Computed values

r²SCAN run on TcZn3In8Sn4P16 (space group P-4m2) finished: calculated band gap = 0.00 eV
HSE06+D3 run on Re8AgTe8Se8Cl31 (space group P1) finished: calculated least direct gap = 2.14 eV, calculated band gap with spin-orbit coupling = 2.01 eV, density = 4.89 g/cm³, energy above competing phases = 16 meV/atom
GGA-PBEsol run on Ti2MgN3 (space group P-3m1) finished: magnetic moment = 0.00 μB/atom
r²SCAN run on Au8GeAs15 (space group P1) finished: bulk modulus = 50 GPa